Calculated properties

- Ag2RbPS4 in I-42m, constrained to the Na2RbPS4 lattice: SOGGA (remark: without LO-TO splitting) highest zone-center phonon 480 cm⁻¹
- YMn2Sn2 in I4/mmm, constrained to the YMn2Ge2 lattice: DFT-HSE06 lowest optical phonon at the zone centre (negative if imaginary) 72.08 cm⁻¹